Computed values

* K₂VBr₆(001) slab (C2/m), thickness t = 5.9 Å: hybrid DFT (HSE06) electron affinity (EA) 5.08 eV
* SnGe₅(010) slab (P2₁/m), slab thickness 8.2 Å, H-passivated: DFT-PBEsol electron affinity (EA) 3.62 eV
* TlNbOBr₄ (C2), sheet, 1 monolayer: rVV10 electron affinity (EA) 5.59 eV
* Ga₄BP₄Sb(11-20) slab (R3m), thickness t = 7.6 Å: DFT-PBEsol electron affinity (EA) 4.42 eV
* MgBiS2Br, (100) film, about 13 Å thick (on the ordered crystal's own axes), with In for the outermost Bi: DFT (r2SCAN) electron affinity (EA) 3.62 eV
* VSn2PtS8 (Cm), sheet, 2 layers: DFT (LDA) (remark: doubtful) electron affinity (EA) 5.97 eV
* SiBiTe₃ (R-3), sheet, 1 monolayer: DFT (r2SCAN) electron affinity (EA) 3.77 eV
* CdHg₄Se₂Te₃(11-20) slab (R3m), thickness t = 4.5 Å: DFT-PBEsol electron affinity (EA) 3.89 eV
* RbKSb2S4 (C2), (100) surface, 15.2 Å film: HISS electron affinity (EA) 2.51 eV
* Zn2WO4 (C2/c), (001) surface, 6.5 Å film: WC (remark: doubtful: the cells may differ in a second way, such as a distortion that only some of them made, so their differences needn't come from the stated change) electron affinity (EA) 3.22 eV
* Ca₂CdSb₂(100) slab (Pnma), thickness t = 10.7 Å: r2SCAN+rVV10 electron affinity (EA) 2.24 eV
* CaCuAs (I41md), (110) surface, 4.3 Å film: DFT-PBEsol electron affinity (EA) 3.83 eV
* BeZn₃SeTe₃(010) slab (Cm), thickness t = 8.3 Å: DFT-PBEsol electron affinity (EA) 3.32 eV
* AgP3O8 (C2/m), (110) surface, 4.1 Å film: hybrid DFT (HSE06) electron affinity (EA) 3.08 eV
* In₃Ga₂As₂Sb₃(100) slab (I-4m2), thickness t = 8.7 Å: HISS electron affinity (EA) 3.96 eV
* BaMgS₂, (001) film, film thickness ~9 Å, plane indexed on the ordered lattice, Ca replacing the outermost Ba atoms: WC electron affinity (EA) 2.68 eV